First-principles data

CaO₃Pd (R-3, no. 148) by LDA (remark: doubtful: it includes the strain energy of another functional's geometry) -> ΔEf -1.94 eV atom⁻¹